Calculated properties

orthorhombic Br2 In1 Tl1 (Pmmn); hybrid DFT (HSE06); calculated direct band gap 2.18 eV